Calculated properties

[HISS] rhombohedral lanthanum aluminate [R-3c], lanthanum-site calcium (Ca(La)), total magnetic moment 1 μB for q = 0 and 0 μB for q = -1 (remark: this method missed its lab check): (0/−) thermodynamic transition level above the valence band edge = 0.62 eV, (0/−) thermodynamic transition level below the conduction band edge = 5.54 eV
[r2SCAN meta-GGA] zircon-type ZrSiO4, silicon-site phosphorus complexed with a hydrogen interstitial defect (P(Si)–H(i)), energetically preferred configuration in each charge state (remark: not checked against measurements): (0/2−) thermodynamic transition level above the valence band edge = 5.00 eV, dε(0/-2)/dP, referenced to the VBM = 25 meV/GPa, pressure coefficient of the (0/-2) transition level relative to the conduction band, as depth below the CBM = 2 meV/GPa
[HSE06 hybrid DFT] monoclinic hafnium oxide, hafnium-site calcium complexed with a hydrogen interstitial defect (Ca(Hf)–H(i)), total magnetic moment 1 μB for q = +2 and 0 μB for q = +1 (remark: the same atoms are lower as another defect; the host itself traps this carrier about as well): (2+/+) thermodynamic transition level above the valence band edge = 0.26 eV, (2+/+) thermodynamic transition level below the conduction band edge = 5.46 eV
[DD-RSH-CAM] ferroelectric strontium bismuth tantalate, gold interstitial defect (Au(i)) (remark: a lower state may be missing; spin-orbit coupling matters here, and is left out; less sure for a partly filled d or f shell; this method missed its lab check): (3+/+) thermodynamic transition level above the valence band edge = 1.96 eV, (3+/+) thermodynamic transition level below the conduction band edge = 2.47 eV, (+/−) thermodynamic transition level above the valence band edge = 3.82 eV, (+/−) thermodynamic transition level below the conduction band edge = 0.61 eV
[HSE06 hybrid DFT] α-quartz GeO2 [P3121], Mg on Ge's site, net spin 0 μB at charge 0 and 1 μB at charge -1, in a metastable form at charge 0 (remark: it has rearranged away from the named sites): (0/−) thermodynamic transition level above the valence band edge = 2.04 eV, (0/−) thermodynamic transition level below the conduction band edge = 3.54 eV
[DD-RSH-CAM] ordered inverse spinel zinc orthostannate [P4122], tin-site magnesium (Mg(Sn)) (remark: the host's gap may be too wide): (0/2−) thermodynamic transition level above the valence band edge = 2.73 eV, (0/2−) thermodynamic transition level below the conduction band edge = 2.05 eV
[DD-RSH-CAM] ordered Ga0.25Al0.75P [P-43m], gallium-site silver (Ag(Ga)), ordered alloy (remark: less sure for a partly filled d or f shell): (+/0) thermodynamic transition level above the valence band edge = 0.29 eV, (+/0) thermodynamic transition level below the conduction band edge = 2.17 eV, (0/−) thermodynamic transition level above the valence band edge = 0.82 eV, (0/−) thermodynamic transition level below the conduction band edge = 1.64 eV, (−/2−) thermodynamic transition level above the valence band edge = 1.30 eV, (−/2−) thermodynamic transition level below the conduction band edge = 1.16 eV
[HISS] alpha-alumina [R-3c], aluminum-site arsenic (As(Al)), total magnetic moment 0 μB for q = +2 and 1 μB for q = +1 (remark: one charge is never the lowest (negative U); this method missed its lab check): (2+/+) thermodynamic transition level above the valence band edge = 4.85 eV, (2+/+) thermodynamic transition level below the conduction band edge = 4.60 eV
[HSE06 hybrid DFT] ordered Mg0.75Cd0.25Te [P-43m], cadmium-site molybdenum (Mo(Cd)), ordered alloy (remark: spin-orbit coupling matters here, and is left out; less sure for a partly filled d or f shell; the host's gap may be too narrow): (2+/+) thermodynamic transition level above the valence band edge = 0.47 eV, (2+/+) thermodynamic transition level below the conduction band edge = 2.28 eV, (+/0) thermodynamic transition level above the valence band edge = 1.13 eV, (+/0) thermodynamic transition level below the conduction band edge = 1.62 eV, (0/−) thermodynamic transition level above the valence band edge = 2.12 eV, (0/−) thermodynamic transition level below the conduction band edge = 0.63 eV
[DD-r²SCAN] C [Fd-3m], S on C's site next to S on C's site, in its lowest form at each charge: (2+/+) thermodynamic transition level above the valence band edge = 2.76 eV, dε(+2/+1)/dP, referenced to the VBM = -14 meV/GPa, pressure coefficient of the (+2/+1) transition level relative to the conduction band, as depth below the CBM = 19 meV/GPa
[r²SCAN with HSE06 band edges + a polaron self-interaction correction] rhombohedral barium titanate, barium-site tantalum (Ta(Ba)) (remark: spin-orbit coupling matters here, and is left out; less sure for a partly filled d or f shell; the host's gap is unsure): (3+/2+) thermodynamic transition level above the valence band edge = 3.42 eV, (3+/2+) thermodynamic transition level below the conduction band edge = 0.54 eV
[HSE06 hybrid DFT] ordered ZnSe0.25S0.75 [P-43m], arsenic interstitial defect (As(i)), ordered alloy (remark: a lower state may be missing; the host's gap may be too narrow; this method missed its lab check): (+/0) thermodynamic transition level above the valence band edge = 1.42 eV, (+/0) thermodynamic transition level below the conduction band edge = 1.61 eV, (0/−) thermodynamic transition level above the valence band edge = 2.12 eV, (0/−) thermodynamic transition level below the conduction band edge = 0.91 eV
[G₀W₀@r²SCAN + r²SCAN relaxation energies] α-silicon nitride, silicon-site cerium (Ce(Si)), 6c Wyckoff site, 4 N neighbors, mean distance 1.74 Å (remark: less sure for a partly filled d or f shell; the host's gap may be too narrow; not converged with the cell's size; not checked against measurements): (+/0) thermodynamic transition level above the valence band edge = 1.20 eV
[r2SCAN meta-GGA] 4H-silicon carbide [P63mc], carbon-site phosphorus complexed with silicon-site scandium (P(C)–Sc(Si)), on the quasi-cubic site of C and the quasi-cubic site of Si, net spin 1 μB at charge +1 and 0 μB at charge 0 (remark: this method missed its lab check): (+/0) thermodynamic transition level above the valence band edge = 0.06 eV, (+/0) thermodynamic transition level below the conduction band edge = 2.54 eV
[r²SCAN+rVV10 with HSE06 band edges + a hydrogenic model with r²SCAN's band mass] ordered AlSb0.75As0.25 [P-43m], silver interstitial defect (Ag(i)), ordered alloy (remark: a lower state may be missing; spin-orbit coupling matters here, and is left out; less sure for a partly filled d or f shell): (+/0) thermodynamic transition level above the valence band edge = 1.40 eV, (+/0) thermodynamic transition level below the conduction band edge = 0.02 eV
[HISS] aluminum nitride, aluminum-site rhenium (Re(Al)), overall spin moment 5 μB when the defect charge is -1, 4 μB when it is -2, metastable arrangement when it is -2 (remark: this method missed its lab check): (−/2−) thermodynamic transition level above the valence band edge = 5.79 eV, (−/2−) thermodynamic transition level below the conduction band edge = 0.83 eV
[r²SCAN+rVV10 with HSE06 band edges] hexagonal molybdenum ditelluride, molybdenum-site zinc (Zn(Mo)) (remark: a charge may not be stable): (2+/+) thermodynamic transition level above the valence band edge = 0.10 eV, (2+/+) thermodynamic transition level below the conduction band edge = 1.09 eV, (−/2−) thermodynamic transition level above the valence band edge = 0.90 eV, (−/2−) thermodynamic transition level below the conduction band edge = 0.29 eV
[DD-r²SCAN] silicon, gold substitutional complexed with a lithium interstitial defect (Au(Si)–Li(i)), total magnetic moment 1 μB for q = -1 and 0 μB for q = -2: (−/2−) thermodynamic transition level above the valence band edge = 1.12 eV, (−/2−) thermodynamic transition level below the conduction band edge = 0.03 eV
[r²SCAN+rVV10 with HSE06 band edges] ordered GeSe0.25S0.75 [P-1], sulfur-site silicon (Si(S)), ordered compound, not a random alloy, Wyckoff site 2i, 3 × Ge at d_avg = 2.44 Å (remark: a charge may not be stable): (−/2−) thermodynamic transition level above the valence band edge = 0.64 eV, (−/2−) thermodynamic transition level below the conduction band edge = 0.98 eV
[r²SCAN with HSE06 band edges] α-aluminum fluoride [R-3c], fluorine-site selenium (Se(F)) (remark: the host's gap may be too narrow; this method missed its lab check): (+/0) thermodynamic transition level above the valence band edge = 4.30 eV, (+/0) thermodynamic transition level below the conduction band edge = 6.21 eV, (0/−) thermodynamic transition level above the valence band edge = 6.80 eV, (0/−) thermodynamic transition level below the conduction band edge = 3.72 eV
[r2SCAN meta-GGA] CuAu-type In0.5Ga0.5As, indium-site tin complexed with a vacant indium site (Sn(In)–Va(In)), ordered alloy, lowest-energy configuration for each charge state (remark: the spin is unsure; not checked against measurements): (0/−) thermodynamic transition level above the valence band edge = 0.05 eV, dε(0/-1)/dP, referenced to the VBM = -22 meV/GPa, pressure coefficient of the (0/-1) transition level relative to the conduction band, as depth below the CBM = 118 meV/GPa
[r²SCAN with HSE06 band edges] cubic boron arsenide [F-43m], boron-site silver (Ag(B)) (remark: less sure for a partly filled d or f shell; a charge may not be stable): (−/2−) thermodynamic transition level above the valence band edge = 1.55 eV, (−/2−) thermodynamic transition level below the conduction band edge = 0.28 eV
[HISS] HfZrO4 [Pc], W on Hf's site next to interstitial H, net spin 1 μB at charge -2 and 0 μB at charge -3, in a metastable form at charge -3 (remark: this method missed its lab check): (2−/3−) thermodynamic transition level above the valence band edge = 6.08 eV, (2−/3−) thermodynamic transition level below the conduction band edge = 0.41 eV
[HSE06 hybrid DFT] an adatom of Au on free-standing monolayer TiS3 (remark: depends on the cell's size; the same atoms are lower as another defect; such values missed their lab check): (+/0) thermodynamic transition level above the valence band edge = 0.49 eV, (+/0) thermodynamic transition level below the conduction band edge = 0.61 eV, ε(+1/0) − E_vac = -5.28 eV